Calculated properties

Formula & Space group & System & Theory & Remark & Result \\
\hline
[Fe(C$_9$H$_6$NO)(H$_2$O)$_4$]2+ cation in aqueous media & - & octahedral, sextet, ligand bound by 1 phenolic O and 1 ring N; ligand, in any protonation state: 8-hydroxyquinolinate & ωB97M-V/SMD//B3LYP-D4 with no outer waters & a ligand is largely a radical, so the oxidation state is only formal & intrinsic atomic orbital (IAO) charge of the Fe atom 1.55 e; intrinsic atomic orbital charge on the 8-hydroxyquinolinate ligand 0.05 e; mean IAO partial charge on the H₂O ligands 0.10 e; intrinsic atomic orbital (IAO) charge of the most positive hydrogen 0.439 e; spin density condensed to the iron atom 3.92 \\
(101) surface of α-cristobalite SiO$_2$ with 4.9 Q³ silanols/nm² & - & band of the bend of OH bonded to Si and Zr (mixed with the bend of OH bonded to Si; Si-O stretch of OH bonded to Si; one mode per cell) at the reacting site before the step Zr-O-H* + HfCl4 → Zr-O-HfCl3* + HCl (earlier: ZrCl4 binds at O-H and loses Cl as HCl, then H2O replaces the grafted group's Cl with OH, releasing HCl (three times)), 1.6 nm² cell & rev-vdW-DF2 & not checked against measurements & per-cell infrared absorption intensity for light polarized normal to the surface 4.2 km/mol \\
gaseous RuCl2(CO) & - & name: carbonyldichlororuthenium & G0W0@ωB97X-D3(BJ)//ωB97X-D3(BJ) & not checked against measurements & binding energy of occupied level 1 counted down from the HOMO, degenerate levels counted once 9.5 eV; binding energy of occupied level 2 counted down from the HOMO, degenerate levels counted once 10.0 eV; binding energy of occupied level 3 counted down from the HOMO, degenerate levels counted once 10.2 eV; binding energy of occupied level 4 counted down from the HOMO, degenerate levels counted once 11.1 eV; binding energy of occupied level 5 counted down from the HOMO, degenerate levels counted once 11.2 eV; binding energy of occupied level 6 counted down from the HOMO, degenerate levels counted once 11.3 eV \\
thermal ALD of MoSi2 on Si-terminated hexagonal MoSi2(10-11) from Mo(C6H6)2, then SiH3N(CH3)2 & - & doses: 10 Pa for 2 s then 100 Pa for 10 s, with 5 s purges & a mean-field microkinetic model on r2SCAN+rVV10//rev-vdW-DF2 (worse than guessing on published processes) & this model missed its lab check; the model has no sink for the precursor's carbon, so any that stays limits growth; no growth of MoSi2, with solid SiC favoured; that may be false, as this functional puts deposition too far uphill; the lack of growth may be false, as a ligand can't leave in the model & net GPC (Mo, 200 °C) 0.00 atoms/nm²; net GPC (Si, 200 °C) 0.00 atoms/nm²; net GPC (Mo, 300 °C) 0.00 atoms/nm²; net GPC (Si, 300 °C) 0.0086 atoms/nm² \\
amorphous ternary oxide containing indium and gallium in a mole ratio of 1 to 5 & - & O atom (bonded to 1 In and 2 Ga; 3.86 Å from the defect) at an O vacancy holding two H (charge +2; as one H on metal and a hydroxyl; the missing O was bonded to 1 In and 2 Ga; nearest metals Ga at 1.8 Å, Ga at 1.9 Å, In at 2.3 Å, Ga at 3.1 Å and Ga at 3.3 Å) & HSE06 on r2SCAN geometries & such values missed their lab check; a learned potential made the glass & ¹⁷O NMR quadrupolar coupling parameter C_Q 6.54 MHz \\
O vacancy occupied by a single H atom in amorphous In-Ga-Sn-O (In:Ga:Sn = 1:1:1) & - & charge +1, with H bonded to Sn at 1.74 Å, In at 2.37 Å, and 2.28 Å from the nearest O & DFT-r2SCAN & a learned potential made the glass; this method's wavenumbers just missed their lab check & largest harmonic wavenumber of the hydrogen vibrations 1814 1/cm; net charge on H by Bader partitioning -0.43 e \\
C_Si + F near the 4H-SiC/SiO$_2$ interface (polar faces) & - & 5.8 Å into the 4H-SiC from interface 1, the Si face, (0001), of 4H-SiC against SiO2 & DFT-HSE06 & one site in one model; includes a wider rearrangement of the stack; not checked against measurements & ΔE$_b$ (positive if bound) with respect to F_i 7.3 Å deep in the 4H-SiC, E$_F$ = E$_{VBM}$(4H-SiC) 2.71 eV \\
polar orthorhombic (Pca21) HfO2 with Nd on 6.25% of the cation sites and compensating vacancies on 1.56% of the O sites & - & (001) film at 0% biaxial strain, one quasi-random Hf30Nd2O63 cell, single domain, axis 1 the long one and 3 along the polarization as counted from fluorite & DFT-r2SCAN & not checked against measurements & effective d$_{33}$ of a film clamped by its substrate, along the film normal -3.62 pm/V \\
orthorhombic Mo$_2$C (molybdenum hemicarbide) & Pbcn, #60 & sulfur trapped by the carbon vacancy, S next to 6 Mo & DFT-r2SCAN & rough, from a coarse k-mesh & relaxation volume 10.1 Å^3 \\
hydroxylated α-Al2O3(1-102), with 4.1 terminal OH and 4.1 bridging OH per nm² & - & Cl atom (in ClH2Si; bonded to Si) of reacted SiH2Cl2 (split into ClH2Si (on O) and Cl (on Al)), coverage 0.82 per nm² & HSE06 ΔSCF on r2SCAN+rVV10 geometries & not checked against measurements; other products may be lower & Cl 2p3/2 core-level shift (CLS) from the line of Cl bound to Si in gas-phase SiH$_2$Cl$_2$ -0.47 eV \\
SMoSe/SeMoS bilayer of Janus MoSSe in the AbA BcB configuration & - & at -4% biaxial strain, sites lettered from the bottom, anions in capitals & HSE06-D3(BJ) on r2SCAN+rVV10 geometries & not checked against measurements & potential step ΔV (upper minus lower vacuum) -21.4 mV \\
H_i near the interfaces of HfO$_2$ with a SiO$_2$ interlayer on Si(110) & - & 0.6 Å into the Si from interface 1, the upper (110) face of Si against SiO2, bonded to 1 Si at charge +1, bonded to 1 Si at charge -1 & HISS & one site in one model; shallow levels aren't counted; its depth differs with its charge & preferred charge state for a Fermi level at the Si valence-band edge 1 e; stable defect charge at the n-type limit of the Si gap (E$_F$ = E$_{CBM}$) -1 e \\
Cl-covered Si(001)-2×1 & - & reaction P(SiH3)3(g) + Cl* → P(SiH3)2* + SiH3Cl(g) (exchange with a surface group; the two bonds swap partners) at a surface Si atom, 2.36 nm² cell & HSE06-D3(BJ)//r2SCAN+rVV10 & not checked against measurements & energy of adsorption of the unreacted species (exothermic taken as negative) -0.44 eV; overall reaction energy ΔE (isolated reactants → isolated products) -0.16 eV; ΔE (separated reactants → adsorbed products, before desorption) 0.04 eV \\
O diffusion along the coincidence interface of Ru(0001) with O-terminated α-quartz SiO2(0001) & - & matched at 13:4 surface cells, rotated by 13.9°, SiO2 strained by -0.9% and -0.9% & RPBE & the same calculation in r2SCAN missed its lab check; an idealized interface; some host atoms leave their sites in the lowest form & segregation energy referenced to the solute's lowest-energy site in bulk Ru (negative values favor segregation) -3.30 eV \\
β-Si$_3$N$_4$ (0001) surface without adsorbates & - & surface Si atom (bonded to 3 N, and to N of the adsorbate; 0.3 Å below the adsorbate-free surface's top heavy atom) beside reacted SiMe3(NHSiMe3) (split into C5H16NSi2 (on N and Si) and CH3 (on Si)), coverage 0.67 per nm² & r2SCAN ΔSCF on r2SCAN+rVV10 geometries & its lab check passed, but had no case like this; the surface is metastable, as it has a lower form; other products may be lower & BE(Si 2p3/2) relative to E$_{vac}$ of the surface prior to adsorption (single-line experimental calibration) 106.87 eV; XPS chemical shift of Si 2p3/2 from the substrate component 0.06 eV; Si 2p3/2 initial-state shift vs. the substrate line 0.07 eV; final-state (screening) contribution to the Si 2p3/2 binding energy shift from the substrate line -0.01 eV \\
ScHBr$_2$ + BH$_3$ → ScH$_2$Br + BH$_2$Br (gas-phase ligand exchange) & - & - & collision-limit rate theory on ωB97M-V//ωB97X-D3(BJ) & not checked against measurements; no saddle was found, and the real rate may be far lower; the pair may be trapped as a complex & upper bound on log₁₀(k$_∞$/k$_{coll}$) at 100 °C -18.4; upper bound on log₁₀(k$_∞$/k$_{coll}$) at 200 °C -14.4; upper bound on log₁₀(k$_∞$/k$_{coll}$) at 300 °C -11.8; upper bound on log₁₀(k$_∞$/k$_{coll}$) at 400 °C -9.9 \\